Calculated properties

With r²SCAN, we obtain for Sr3Pd4In4 in Immm an ε2 at 3 eV excluding the intraband (Drude) term of 11 and an ε2 at 5 eV excluding the intraband (Drude) term of 3.2.
Calculations on Ca2Zn4Ga3Si in P-4m2, No. 115 with r²SCAN yield an ε2 at 0.5 eV excluding the intraband (Drude) term of 43, an ε2 at 0.75 eV excluding the intraband (Drude) term of 28, an ε2 at 1 eV excluding the intraband (Drude) term of 21, an ε2 at 1.25 eV excluding the intraband (Drude) term of 14, an ε2 at 1.5 eV excluding the intraband (Drude) term of 12 and an ε2 at 2 eV excluding the intraband (Drude) term of 20.
Calculations on MgPtBi in F-43m, No. 216 with r²SCAN yield an ε2 at 3 eV excluding the intraband (Drude) term of 15 and an ε2 at 5 eV excluding the intraband (Drude) term of 7.2.
Calculations on Pt2NiSi in Fmmm, No. 69 with r²SCAN yield an ε2 at 3 eV excluding the intraband (Drude) term of 16 and an ε2 at 5 eV excluding the intraband (Drude) term of 8.8.
With r²SCAN, we obtain for Ca2Rh3PtSn4 in P-4m2, No. 115 an ε2 at 0.5 eV excluding the intraband (Drude) term of 82, an ε2 at 0.75 eV excluding the intraband (Drude) term of 51, an ε2 at 1 eV excluding the intraband (Drude) term of 39, an ε2 at 1.25 eV excluding the intraband (Drude) term of 29, an ε2 at 1.5 eV excluding the intraband (Drude) term of 19 and an ε2 at 2 eV excluding the intraband (Drude) term of 10.
With r²SCAN, we obtain for Mg8Ag2Sn in Imm2, No. 44 an ε2 at 0.5 eV excluding the intraband (Drude) term of 96, an ε2 at 0.75 eV excluding the intraband (Drude) term of 63, an ε2 at 1 eV excluding the intraband (Drude) term of 49, an ε2 at 1.25 eV excluding the intraband (Drude) term of 49, an ε2 at 1.5 eV excluding the intraband (Drude) term of 40 and an ε2 at 2 eV excluding the intraband (Drude) term of 25.
With r²SCAN, we obtain for LaPt3P in I4mm, No. 107 an ε2 at 3 eV excluding the intraband (Drude) term of 13 and an ε2 at 5 eV excluding the intraband (Drude) term of 7.4.
With r²SCAN, we obtain for Nb4Mo3Rh in Pmmm, No. 47 an ε2 at 0.5 eV excluding the intraband (Drude) term of 100, an ε2 at 0.75 eV excluding the intraband (Drude) term of 62, an ε2 at 1 eV excluding the intraband (Drude) term of 53, an ε2 at 1.25 eV excluding the intraband (Drude) term of 54, an ε2 at 1.5 eV excluding the intraband (Drude) term of 59 and an ε2 at 2 eV excluding the intraband (Drude) term of 32.
Calculations on NiHfTe2 in Cmce with r²SCAN+rVV10 yield an ε2 at 3 eV excluding the intraband (Drude) term of 8.4 and an ε2 at 5 eV excluding the intraband (Drude) term of 7.6.
Calculations on Ta2Ni3Pd4 in C2/m, No. 12 with r²SCAN yield an ε2 at 3 eV excluding the intraband (Drude) term of 24 and an ε2 at 5 eV excluding the intraband (Drude) term of 8.7.
Calculations on CoPtCuGa in F-43m, No. 216 with r²SCAN yield an ε2 at 3 eV excluding the intraband (Drude) term of 7.3 and an ε2 at 5 eV excluding the intraband (Drude) term of 8.1.
Calculations on Sc2CuIn8 in P4/mmm, No. 123 with r²SCAN yield an ε2 at 0.5 eV excluding the intraband (Drude) term of 116, an ε2 at 0.75 eV excluding the intraband (Drude) term of 60, an ε2 at 1 eV excluding the intraband (Drude) term of 51, an ε2 at 1.25 eV excluding the intraband (Drude) term of 38, an ε2 at 1.5 eV excluding the intraband (Drude) term of 35 and an ε2 at 2 eV excluding the intraband (Drude) term of 28.
With r²SCAN, we obtain for MnCu2Zn in Fm-3m, No. 225 an ε2 at 3 eV excluding the intraband (Drude) term of 8.0 and an ε2 at 5 eV excluding the intraband (Drude) term of 7.3.
With r²SCAN, we obtain for Sc4Ni2Rh in R-3m, No. 166 an ε2 at 0.5 eV excluding the intraband (Drude) term of 62, an ε2 at 0.75 eV excluding the intraband (Drude) term of 48, an ε2 at 1 eV excluding the intraband (Drude) term of 35, an ε2 at 1.25 eV excluding the intraband (Drude) term of 23, an ε2 at 1.5 eV excluding the intraband (Drude) term of 18 and an ε2 at 2 eV excluding the intraband (Drude) term of 12.
Calculations on AgAuIn2O4 in P-6m2, No. 187 with r²SCAN yield an ε2 at 3 eV excluding the intraband (Drude) term of 0.79 and an ε2 at 5 eV excluding the intraband (Drude) term of 4.5.
Calculations on Mg2RhSi3 in P63/mmc, No. 194 with r²SCAN yield an ε2 at 0.5 eV excluding the intraband (Drude) term of 45, an ε2 at 0.75 eV excluding the intraband (Drude) term of 29, an ε2 at 1 eV excluding the intraband (Drude) term of 25, an ε2 at 1.25 eV excluding the intraband (Drude) term of 21, an ε2 at 1.5 eV excluding the intraband (Drude) term of 22 and an ε2 at 2 eV excluding the intraband (Drude) term of 29.